Simulation summary

Q: What does TASK on r²SCAN+rVV10 geometries give for a shorted capacitor of tetragonal (P42/nmc) ZrO2 (100) between O-ended IrO2(100) electrodes (8 cation planes thick, clamped to the polar phase's lattice, pseudocubic indices, fourfold axis in the plane along the polar phase's long axis, rutile IrO2 strained to fit the film, single domain) (remark: the same calculation in HSE06 missed its lab check)?
A: The average electron Schottky barrier of the top and bottom interfaces is 2.93 eV and the average p-type Schottky barrier height of the two interfaces is 2.30 eV.

Q: What does r²SCAN+rVV10 give for ferroelectric orthorhombic (Pca2_1) Hf$_{0.5}$Zr$_{0.5}$O$_2$(111) sandwiched between short-circuited Rh(111) electrodes (6 cation planes thick, ordered alloy, fcc Rh strained to fit the film, abrupt single-domain model, polarization counted from cubic fluorite, with 1/2 N added for each outermost cation at its top interface, polarized away from the top interface) (remark: the same calculation in HSE06 missed its lab check)?
A: The electron SBH at the interface on the tail side of the polarization vector is 2.66 eV, the φ$_{Bn}$ at the interface where P points from the film into the electrode is 2.19 eV, the hole Schottky barrier height with polarization pointing away from the interface is 1.93 eV and the hole Schottky barrier height with polarization pointing toward the interface is 2.40 eV.

Q: What does PBEsol with a finer k-mesh on r²SCAN+rVV10 geometries give for a zero-bias junction of w-AlN(0001) with Ti-terminated TiN(111) on both sides (8 cation planes thick, rock-salt TiN strained to fit the film, abrupt single-domain model, with 2/3 N added for each outermost cation at its top interface, polarized toward the top interface) (remark: the same calculation in HSE06 missed its lab check)?
A: The electron SBH at the interface on the tail side of the polarization vector is 1.81 eV, the φ$_{Bn}$ at the interface where P points from the film into the electrode is 2.57 eV, the hole Schottky barrier height with polarization pointing away from the interface is 2.43 eV and the hole Schottky barrier height with polarization pointing toward the interface is 1.67 eV.

Q: What does PBEsol on r²SCAN+rVV10 geometries give for (001)-oriented polar orthorhombic Hf$_{0.5}$Zr$_{0.5}$O$_2$ (space group Pca2_1) between short-circuited titanium-terminated TiN(111) electrodes (8 cation planes thick, ordered alloy, rock-salt TiN strained to fit the film, single domain, polarization counted from cubic fluorite, with Ga in place of all the outermost cations and 1/2 O removed for each outermost cation at its top interface, polarized away from the top interface) (remark: the same calculation in HSE06 missed its lab check; an interface reacted; the film became distorted at an interface)?
A: The electron SBH at the interface on the tail side of the polarization vector is 1.93 eV, the φ$_{Bn}$ at the interface where P points from the film into the electrode is 0.27 eV, the hole Schottky barrier height with polarization pointing away from the interface is 2.14 eV and the hole Schottky barrier height with polarization pointing toward the interface is 3.80 eV.

Q: What does LDA on r²SCAN+rVV10 geometries give for a shorted capacitor of tetragonal (P4mm) PbTiO3 (001) between RuO2-ended SrRuO3(001) electrodes (17 cation planes thick, ending in PbO, cubic perovskite SrRuO3 strained to fit the film, abrupt single-domain model, with Ca in place of all the outermost cations at its top interface, polarized away from the top interface) (remark: the same calculation in HSE06 missed its lab check; sensitive to spin; a band edge is near the Fermi level in r2SCAN+rVV10, so carriers may spill into the film)?
A: The electron SBH at the interface on the tail side of the polarization vector is 1.13 eV, the φ$_{Bn}$ at the interface where P points from the film into the electrode is -0.12 eV, the hole Schottky barrier height with polarization pointing away from the interface is 0.44 eV and the hole Schottky barrier height with polarization pointing toward the interface is 1.69 eV.

Task: estimate the HSE06 band edges on the r²SCAN+rVV10 line-up result for tetragonal (P4mm) BaTiO$_3$(001) sandwiched between short-circuited Pt(001) electrodes (17 cation planes thick, ending in TiO2, fcc Pt strained to fit the film, abrupt single-domain model, with Hf in place of all the outermost cations at its top interface, polarized toward the top interface, reached by spontaneous reversal from the opposite polarity) (remark: this method missed its lab check).
Answer: electron SBH at the interface on the tail side of the polarization vector 0.78 eV, φ$_{Bn}$ at the interface where P points from the film into the electrode 0.98 eV, hole Schottky barrier height with polarization pointing away from the interface 2.56 eV and hole Schottky barrier height with polarization pointing toward the interface 2.35 eV

Q: What does HSE06 band edges on the r²SCAN+rVV10 line-up give for a (001)-oriented polar orthorhombic Hf$_{0.5}$Zr$_{0.5}$O$_2$ film (space group Pca2_1) between two short-circuited HfN(110) electrodes (8 cation monolayers, chemically ordered, rocksalt HfN epitaxially strained to the ferroelectric, atomically sharp interfaces, monodomain, P referenced to the Fm-3m fluorite phase) (remark: this method missed its lab check; the electrode is strained by up to 5.1%; electrons in the film probably pin an interface's barrier)?
A: The electron SBH at the interface on the tail side of the polarization vector is 1.23 eV, the φ$_{Bn}$ at the interface where P points from the film into the electrode is 0.67 eV, the hole Schottky barrier height with polarization pointing away from the interface is 4.50 eV and the hole Schottky barrier height with polarization pointing toward the interface is 5.07 eV.

Q: What does TASK on r²SCAN+rVV10 geometries give for a shorted capacitor of polar (Pca21) ZrO2 (001) between W(110) electrodes (8 cation planes thick, bcc W strained to fit the film, abrupt single-domain model, polarization counted from cubic fluorite, with 1/2 N added for each outermost cation at its top interface, polarized away from the top interface) (remark: the same calculation in HSE06 missed its lab check)?
A: The electron SBH at the interface on the tail side of the polarization vector is 1.82 eV, the φ$_{Bn}$ at the interface where P points from the film into the electrode is 2.23 eV, the hole Schottky barrier height with polarization pointing away from the interface is 3.31 eV and the hole Schottky barrier height with polarization pointing toward the interface is 2.90 eV.

Q: What does TASK on r²SCAN+rVV10 geometries give for a shorted FeCAP made of (001)-oriented Pca21 Hf$_{0.5}$Zr$_{0.5}$O$_2$ and Mo(110) electrodes (N = 8 cation planes, ordered solid solution, bcc Mo coherently strained to the film, abrupt single-domain slab, P measured from cubic Fm-3m fluorite, one monolayer of W in place of the top electrode's first plane, polarized away from the top interface) (remark: the same calculation in HSE06 missed its lab check)?
A: The electron SBH at the interface on the tail side of the polarization vector is 1.83 eV, the φ$_{Bn}$ at the interface where P points from the film into the electrode is 1.91 eV, the hole Schottky barrier height with polarization pointing away from the interface is 3.50 eV and the hole Schottky barrier height with polarization pointing toward the interface is 3.43 eV.

Task: estimate the RPBE on r²SCAN+rVV10 geometries result for a shorted capacitor of wurtzite Zn0.67Mg0.33O (0001) between Re(0001) electrodes (8 cation planes thick, ordered alloy with zigzag chains of the rarer cation, hcp Re strained to fit the film, single domain) (remark: the same calculation in HSE06 missed its lab check; an interface reacted; a band edge is near the Fermi level in r2SCAN+rVV10, so carriers may spill into the film).
Answer: electron SBH at the interface on the tail side of the polarization vector -0.49 eV, φ$_{Bn}$ at the interface where P points from the film into the electrode 0.35 eV, hole Schottky barrier height with polarization pointing away from the interface 2.32 eV and hole Schottky barrier height with polarization pointing toward the interface 1.47 eV

Task: estimate the RPBE on r²SCAN+rVV10 geometries result for a shorted FeCAP made of (001)-oriented Pca21 Hf$_{0.5}$Zr$_{0.5}$O$_2$ and W(110) electrodes (8 cation planes thick, ordered alloy, bcc W strained to fit the film, abrupt single-domain model, polarization counted from cubic fluorite, with Hf in place of all the outermost cations at its top interface, polarized away from the top interface) (remark: the same calculation in HSE06 missed its lab check).
Answer: electron SBH at the interface on the tail side of the polarization vector 1.30 eV, φ$_{Bn}$ at the interface where P points from the film into the electrode 1.84 eV, hole Schottky barrier height with polarization pointing away from the interface 2.87 eV and hole Schottky barrier height with polarization pointing toward the interface 2.32 eV

Task: estimate the HSE06 band edges on the r²SCAN+rVV10 line-up result for a shorted capacitor of polar (Pca21) Hf0.5Zr0.5O2 (001) between ZrN(110) electrodes (8 cation planes thick, ordered alloy, rock-salt ZrN strained to fit the film, abrupt single-domain model, polarization counted from cubic fluorite) (remark: this method missed its lab check; the electrode is strained by up to 6.4%; an electrode reconstructed).
Answer: electron SBH at the interface on the tail side of the polarization vector 1.45 eV, φ$_{Bn}$ at the interface where P points from the film into the electrode 1.20 eV, hole Schottky barrier height with polarization pointing away from the interface 4.31 eV and hole Schottky barrier height with polarization pointing toward the interface 4.56 eV

Task: estimate the HSE06 band edges on the r²SCAN+rVV10 line-up result for (001)-oriented polar orthorhombic ZrO$_2$ (space group Pca2_1) between short-circuited zirconium-terminated ZrB$_2$(0001) electrodes (film: 8 cation layers, single domain, electrodes: AlB$_2$-type ZrB$_2$ strained to film, interfaces: abrupt, polarization reference: cubic fluorite) (remark: this method missed its lab check; the film became distorted at an interface).
Answer: electron SBH at the interface on the tail side of the polarization vector 1.27 eV, φ$_{Bn}$ at the interface where P points from the film into the electrode 0.87 eV, hole Schottky barrier height with polarization pointing away from the interface 4.24 eV and hole Schottky barrier height with polarization pointing toward the interface 4.65 eV

Task: estimate the RPBE on r²SCAN+rVV10 geometries result for a wurtzite Al$_{0.67}$Sc$_{0.33}$N(0001) capacitor with short-circuited Mo(110) electrodes (8 cation planes thick, ordered alloy with zigzag chains of the rarer cation, at -2% biaxial strain, bcc Mo strained to fit the film, abrupt single-domain model) (remark: the same calculation in HSE06 missed its lab check; the electrode is strained by up to 6.3%).
Answer: electron SBH at the interface on the tail side of the polarization vector 0.98 eV, φ$_{Bn}$ at the interface where P points from the film into the electrode 1.59 eV, hole Schottky barrier height with polarization pointing away from the interface 2.27 eV and hole Schottky barrier height with polarization pointing toward the interface 1.65 eV

Task: estimate the HSE06 band edges on the r²SCAN+rVV10 line-up result for a short-circuited MoN(0001)/Al$_{0.86}$Sc$_{0.14}$N(0001)/MoN(0001) capacitor with a wurtzite film and N-terminated electrodes (8 cation layers thick, ordered alloy with zigzag minority-cation chains, NiAs-type MoN strained to match the film, abrupt interfaces, single domain) (remark: this method missed its lab check; an electrode reconstructed; sensitive to spin).
Answer: electron SBH at the interface on the tail side of the polarization vector 3.06 eV, φ$_{Bn}$ at the interface where P points from the film into the electrode 3.79 eV, hole Schottky barrier height with polarization pointing away from the interface 1.80 eV and hole Schottky barrier height with polarization pointing toward the interface 1.07 eV

Q: What does HSE06 band edges on the r²SCAN+rVV10 line-up give for a shorted capacitor of polar (Pca21) Hf0.5Zr0.5O2 (001) between O-ended RuO2(100) electrodes (8 cation planes thick, ordered alloy, rutile RuO2 strained to fit the film, abrupt single-domain model, polarization counted from cubic fluorite, with 1/2 O removed and 1/2 N added for each outermost cation at its top interface, polarized toward the top interface) (remark: this method missed its lab check; an electrode reconstructed; the film became distorted at an interface)?
A: The electron SBH at the interface on the tail side of the polarization vector is 4.24 eV, the φ$_{Bn}$ at the interface where P points from the film into the electrode is 2.35 eV, the hole Schottky barrier height with polarization pointing away from the interface is 1.53 eV and the hole Schottky barrier height with polarization pointing toward the interface is 3.41 eV.